Simulation summary

Task: estimate the HSE06-D3(BJ)//r2SCAN+rVV10 result for the reaction Cl* + Hf(NEtMe)4 → NEtMe* + HfCl(NEtMe)3 (Hf(NEtMe)4 = tetrakis(ethylmethylamido)hafnium) on chlorinated monoclinic HfO2(-111) surface with 2.3 terminal and 6.9 bridging Cl atoms per nm² (cell footprint 1.31 nm²) (remark: not checked against measurements; includes the strain of a crowded layer).
Answer: adsorbed-product state energy with respect to the isolated reactants -0.96 eV, reaction energy to the fully separated products, referenced to the separated reactants 0.04 eV and energy of desorption of the volatile product 0.99 eV